Calculated properties

Nb3Be2 (P4/mbm) was studied in DFT (r2SCAN) (remark: not checked against measurements), where its total Fermi surface area, summed over both spins equals 32.6 Å⁻², its ⟨v_F⟩ equals 3.85 ×10⁵ m/s and its density of states at the Fermi level equals 0.828 states/(eV atom).
Pd on Si's site next to interstitial H in diamond cubic Si (Fd-3m) (charge 0, spin 1/2, about C1 symmetry, nucleus: H with 1 Pd at 1.66 Å and 1 Si at 1.70 Å, part of the defect, 2.57 Å from the atom with the most spin) was studied in hybrid DFT (HSE06), where its eigenvalue of A(¹H) closest to zero equals -13.6 MHz, its ¹H principal hyperfine coupling constant (intermediate in magnitude) equals -18.8 MHz and its strongest principal component of the ¹H hyperfine interaction equals -25.0 MHz.
Within scalar-relativistic r²SCAN, an isolated Xe⁰–Os⁰ atom pair (lowest electronic state found, unrestricted calculation) is found to have an expectation value of the total spin-squared operator S² at r = 0.4 Å of 0.00, an expectation value of the total spin-squared operator S² at r = 0.45 Å of 0.00, an expectation value of the total spin-squared operator S² at r = 0.5 Å of 0.00, an expectation value of the total spin-squared operator S² at r = 0.6 Å of 2.02, an expectation value of the total spin-squared operator S² at r = 0.7 Å of 0.00 and an expectation value of the total spin-squared operator S² at r = 0.8 Å of 0.00.
Within hybrid DFT (HSE06), Pt_{Zn} in wurtzite OZn (#186) (charge +1, spin 1/2, about Cs symmetry, nucleus: O with 3 Zn at 1.93 to 2.03 Å and 1 Pt at 2.03 Å, 2.03 Å from the atom with the most spin, mean of 2 alike) is found to have a ¹⁷O principal hyperfine coupling constant (smallest in magnitude) of 1.48 MHz, an intermediate-magnitude principal value of the ¹⁷O hyperfine tensor of 3.58 MHz, a ¹⁷O principal hyperfine coupling constant (largest in magnitude) of -22.9 MHz and a core-polarisation term of the isotropic ¹⁷O HFCC of 5.77 MHz.
Within B2GP-PLYP-D3(BJ)//ωB97X-D3(BJ), the gas-phase dissociative ionization e⁻ + HfHF3 → HfF3 + H⁺ + 2 e⁻ (remark: not checked against measurements) is found to have a thermochemical threshold E_th(0 K) of 16.90 eV.
Within DFT (r2SCAN), interstitial H in amorphous InGaZnO4 of low density (5.24 g/cm³) (168-atom sample no. 4, Fermi level at the conduction band minimum, against ½H2) (remark: a learned potential made the glass; the activation energy is too high, to judge by measurements) is found to have a formation plus migration energy for long-range diffusion, from the lowest-energy site, charge state +1 of 0.12 eV.
Within B2GP-PLYP-D3(BJ)//ωB97X-D3(BJ), the gas-phase dissociative ionization e⁻ + HNEtMe → NEtMe + H⁺ + 2 e⁻ (parent molecule: ethylmethylamine) (remark: this method's mean absolute error is over its lab check's limit) is found to have a thermochemical threshold E_th(0 K) of 17.43 eV.
Within DD-PBE0, interstitial hydrogen in amorphous indium gallium oxide (In:Ga = 1:1) (Fermi level at the conduction band edge, relative to ½H₂) (remark: a learned potential made the glass; not checked against measurements; some of its traps are shallow in r2SCAN, and may ionise in a larger cell) is found to have a standard deviation of the defect formation energy across sites (q = -1) of 0.40 eV.
the gas-phase reaction AlCl2F → AlCl2 + F was studied in ωB97M-V//PBE0-D3(BJ) (remark: not checked against measurements), where its ΔH_298K of reaction equals 641.7 kJ/mol.
Within r²SCAN+rVV10, wurtzite GaN with Zn on 8.33% of the cation sites and Si on 8.33% of the cation sites (stress-free, one quasi-random Ga40Zn4Si4N48 cell, single domain) (remark: not checked against measurements) is found to have an e33 piezoelectric coefficient of 0.74 C m⁻², an e31 piezoelectric coefficient of -0.45 C m⁻², an e15 piezoelectric coefficient of -0.30 C m⁻² and an effective piezoelectric stress coefficient e31,f of a clamped film of -0.63 C m⁻².
Within scalar-relativistic ωB97M-V, an isolated Cd⁰–Cs⁰ atom pair (lowest electronic state found, unrestricted calculation) (remark: unlike r2SCAN's) is found to have a difference between the numbers of majority- and minority-spin electrons at 0.5 Å of 1.
Within r²SCAN on HSE06 geometries, a vacancy of C next to a vacancy of C in C (Fd-3m) (charge +1, spin 1/2, about Cs symmetry, nucleus: C with 3 C at 1.49 to 1.51 Å, 3.1 Å from the atom with the most spin) (remark: may be spin-contaminated; in a test radical the isotropic part was over 25% off the all-electron value) is found to have an isotropic ¹³C hyperfine coupling constant of -111 MHz and an axial component b of the carbon-13 hyperfine tensor (A∥ = a + 2b) of -32.8 MHz.
the gas-phase silylation AlCl3 + Si2H6 → Al(SiH3)Cl2 + SiH3Cl was studied in r²SCAN-D4//ωB97X-D3(BJ) (remark: not checked against measurements), where its 298 K reaction enthalpy equals 56.2 kJ/mol.
Within ωB97X-D3(BJ), gaseous IrH2(acac) (acac: acetylacetonate) is found to have a μ_tot of 3.48 D.
LaCu2Sn2 (P4/nmm) (r2SCAN structure) was studied in r²SCAN + Boltzmann transport with a constant relaxation time (remark: this method missed its lab check on Hall coefficients for a constant mean free path), where its normal Hall coefficient at 295 K (low field along a, negative for n-type conduction) equals 3.57 ×10⁻¹⁰ m³/C, its ordinary weak-field Hall coefficient at 295 K with the field along the c axis (negative for electron-like carriers) equals 2.03 ×10⁻¹⁰ m³/C and its ordinary R_H at 295 K (low-field limit, directional average, negative if electron-like) equals 3.06 ×10⁻¹⁰ m³/C.
The As_{Si}-V_{Si} complex in 4H-CSi (4H polytype, charge -2, spin 1/2, on the quasi-cubic site of Si and the quasi-cubic site of Si, about C1 symmetry, nucleus: C with 3 Si at 1.83 to 1.84 Å, with the most spin) was studied in PBEsol on HSE06 geometries, where its isotropic ¹³C hyperfine coupling constant equals 74.7 MHz, its axial component b of the carbon-13 hyperfine tensor (A∥ = a + 2b) equals 45.3 MHz and its integrated spin magnetization in the atom's Voronoi volume equals 0.519 electrons.
Within PBEsol + a Boltzmann size-effect model, B19 MoRh ((110) surface orientation, in-plane transport direction orthogonal to [001], no grain boundaries, purely diffuse surface scattering) (remark: not checked against measurements; its bulk resistivity comes from a calculation that missed its lab check; the lattice has imaginary phonons at 295 K in one or more functionals) is found to have a film resistivity ρ at t = 5 nm, T = 295 K of 18.6 μΩ cm, a film resistivity ρ at t = 10 nm, T = 295 K of 14.6 μΩ cm and a film resistivity ρ at t = 20 nm, T = 295 K of 12.6 μΩ cm.
A free-standing 3.1 nm thick (111) film of cubic Au (#225) (13 ML, T = 300 K, I ∥ [101̄]) was studied in PBEsol + non-self-consistent spin-orbit coupling on rescaled r²SCAN geometries (remark: not checked against measurements), where its Sharvin conductance per width G_Sh/W at a Fermi-level offset of -0.2 eV equals 35.1 G₀/nm, its Sharvin conductance per width G_Sh/W at a Fermi-level offset of -0.1 eV equals 35.9 G₀/nm, its Sharvin conductance per width G_Sh/W at a Fermi-level offset of +0.1 eV equals 36.4 G₀/nm and its Sharvin conductance per width G_Sh/W at a Fermi-level offset of +0.2 eV equals 36.7 G₀/nm.
Within DFT (r2SCAN), Ca2Pd2Ag (Immm) (r2SCAN structure, axes a < b < c) is found to have a ballistic conductance per unit area across the (001) plane of 0.347 ×10¹⁵ S/m², a ballistic conductance per unit area across the (100) plane of 0.439 ×10¹⁵ S/m², a ballistic conductance per unit area across the (010) plane of 0.463 ×10¹⁵ S/m², a ballistic conductance per unit area across the (110) plane of 0.459 ×10¹⁵ S/m², a ballistic conductance per unit area across the (101) plane of 0.449 ×10¹⁵ S/m² and a ballistic conductance per unit area across the (011) plane of 0.439 ×10¹⁵ S/m².
single Cr atom on defective monolayer h-BN (free-standing, single N vacancy) was studied in r²SCAN+rVV10 (remark: this method missed its lab check), where its −ΔE_ads at the most stable site, relative to the free atom equals 1.98 eV, its transition-state energy relative to the isolated atom, for passage through the sheet equals 0.60 eV, its E_f at the lowest-energy site (μ_Cr = bulk Cr) equals 1.77 eV, its transition-state energy for passing through the sheet, relative to bulk Cr equals 4.35 eV, its energy of the lowest-energy site referenced to the adatom on the pristine sheet equals -1.72 eV and its energy relative to an adatom on the pristine sheet at the transition state for passing through equals 0.86 eV.
The reaction Mo(CO)6 → Mo(CO)5* + CO on methylated a-SiO₂ (SiOCH model) with 2.8 Si-CH₃ and 1.4 OH per nm² (lateral cell area: 1.45 nm²) was studied in rev-vdW-DF2//r²SCAN+rVV10 (remark: r2SCAN+rVV10 missed its lab check on barriers; one patch of a glass that a learned potential made; the slab may have a lower form), where its reaction barrier from the adsorbed state equals 1.35 eV and its energy of the transition state with respect to the separated reactants equals 0.86 eV.
gaseous Ir(C5Me5)(cod) (name: (1,5-cyclooctadiene)(pentamethylcyclopentadienyl)iridium) was studied in ωB97X-D3(BJ), where its Ir partial atomic charge (Hirshfeld) equals 0.19 e, its Hirshfeld charge on the pentamethylcyclopentadienyl ligand equals 0.05 e and its Hirshfeld charge on the 1,5-cyclooctadiene ligand equals -0.24 e.
gaseous SiI3 (name: triiodosilyl radical) was studied in ωB97M-V//ωB97X-D3(BJ), where its I 5p character of the orbital vacated on vertical ionization equals 49 %, its Si 3p character of the orbital vacated on vertical ionization equals 30 %, its Si 3s character of the orbital vacated on vertical ionization equals 18 % and its root-mean-square (RMS) radius of the orbital from which the electron is removed in vertical ionization equals 2.3 angstrom.
Within PBEsol ΔSCF on HSE06 geometries, a Si atom (bonded to 3 O at 1.73 to 1.74 Å; 1.8 Å from the defect's centre; 3.2 Å into the amorphous SiO2 from the interface) at an O vacancy (charge -2; 3.1 Å into the amorphous SiO2 from the interface) in a stack of a-HfO₂/a-SiO₂ stack (remark: atoms' shifts narrowly missed their lab check; one small model of the interface; the frozen core made Si's shifts 12% too large in test molecules; not converged with the cell's size) is found to have a Si 2p BE shift (reference: mean peak position inside the amorphous SiO₂, defect absent) of -3.62 eV and an initial-state contribution to the Si 2p core-level shift relative to the mean line position inside defect-free amorphous SiO₂ of -2.84 eV.